Q: What does r²SCAN give for beta-C2S in P21/c, #14?
A: The formation energy is -3.32 eV/atom.
In experiments on it, the formation enthalpy is -3.4178 eV/atom (β-larnite, 298 K).

Task: estimate the r2SCAN+U result for tetragonal bismuth nickel oxide (BiNiO4) in I41md, #109.
Answer: formation energy -0.92 eV/atom

Q: What does r2SCAN+rVV10 give for Ba2AsI in R-3m?
A: The formation energy is -1.76 eV/atom.

Q: What does r2SCAN+rVV10 give for orthorhombic barium iron fluoride (BaFeF4) in Cmc21, #36?
A: The formation energy is -3.32 eV/atom.

Q: What does r²SCAN give for Y2Ru5Ga9 in I4/mmm?
A: The formation energy is -0.57 eV/atom.

Task: estimate the r²SCAN result for clinopyroxene NaGe2VO6.
Answer: formation energy -2.10 eV/atom

Task: estimate the r²SCAN result for tetragonal platinum cadmium phosphide (Pt5CdP) in P4/mmm, #123.
Answer: formation energy -0.41 eV/atom

Q: What does r2SCAN+rVV10 give for wurtsalt ZrZnN2 in P3m1, #156?
A: The formation energy is -1.18 eV/atom.

Task: estimate the r²SCAN result for monoclinic silver zinc indium sulfide (Ag2ZnIn2S5) in Cm, #8.
Answer: formation energy -0.64 eV/atom

Task: estimate the r2SCAN+U result for orthorhombic perovskite VScO3.
Answer: formation energy -3.20 eV/atom

Task: estimate the r²SCAN result for Cs12Rb in Im-3.
Answer: formation energy 0.02 eV/atom

Task: estimate the r2SCAN+rVV10 result for rhombohedral Sc4SbS3 in R-3m, #166.
Answer: formation energy -1.86 eV/atom

Task: estimate the r²SCAN result for HoFe3Ge2 in P63/mmc.
Answer: formation energy -0.38 eV/atom

Q: What does r²SCAN give for orthorhombic Ta3BN2 in Immm, #71?
A: The formation energy is -0.97 eV/atom.

Q: What does r²SCAN give for orthorhombic strontium titanium oxide (Sr2Ti3O8) in Pmmn, #59?
A: The formation energy is -3.40 eV/atom.

Q: What does r²SCAN give for monoclinic lithium palladium oxide (Li2PdO3) in C2/m, #12?
A: The formation energy is -1.44 eV/atom.

Task: estimate the r2SCAN+rVV10 result for tetragonal copper indium aluminum selenide (Cu2InAlSe4) in I-4, #82.
Answer: formation energy -0.63 eV/atom

Q: What does HSE give for perovskite GaLuO3 in Pnma, #62?
A: The formation energy is -2.80 eV/atom.

Task: estimate the GGA-PBEsol result for cubic palladium telluride (Pd7Te) in Fm-3m, #225.
Answer: formation energy -0.14 eV/atom

Task: estimate the rev-vdW-DF2 result for orthorhombic Nd2Cu2Hg intermetallic in Cmmm, #65.
Answer: formation energy -0.35 eV/atom

Q: What does r2SCAN0 give for rhombohedral barium zirconium oxide (Ba4ZrO6) in R-3c, #167?
A: The formation energy is -3.12 eV/atom.

Task: estimate the GGA-PBEsol result for tetragonal Sc4CSb2 in I4/mmm, #139.
Answer: formation energy -0.92 eV/atom

Q: What does r2SCAN+rVV10 give for Sr2CaMoO6 in P21/c?
A: The formation energy is -2.99 eV/atom.

Q: What does r2SCAN+rVV10 give for rhombohedral Mo3Se3I in R-3, #148?
A: The formation energy is -0.58 eV/atom.

Q: What does r²SCAN give for monoclinic calcium neodymium niobium oxide (Ca2NdNbO6) in Pc, #7?
A: The formation energy is -3.35 eV/atom.

Task: estimate the r2SCAN+rVV10 result for AgIn3As2S2 in P-4m2.
Answer: formation energy -0.43 eV/atom

Task: estimate the r2SCAN+rVV10 result for orthorhombic Sn5S4Cl2 in Pma2, #28.
Answer: formation energy -0.63 eV/atom

Task: estimate the HSE06+D3 result for La2SeF4 in R-3m.
Answer: formation energy -3.93 eV/atom

Task: estimate the r²SCAN result for tetragonal Y5Mg4Ru4 intermetallic in I4/m, #87.
Answer: formation energy -0.22 eV/atom

Q: What does HSE give for monoclinic SnCdCu2Te2S2 in C2, #5?
A: The formation energy is -0.42 eV/atom.

Q: What does r²SCAN give for TiO2(B) in C2/m?
A: The formation energy is -3.33 eV/atom.
Experimentally, TiO2 (phase not stated) has a formation enthalpy of -939.7 kJ/mol (298.15 K).

Task: estimate the r²SCAN result for NaCl-type hafnium monoboride.
Answer: formation energy -0.48 eV/atom
Experiment gives HfB (phase not stated) a formation enthalpy of -47 kcal/mol, or -1.02 eV/atom (298 K).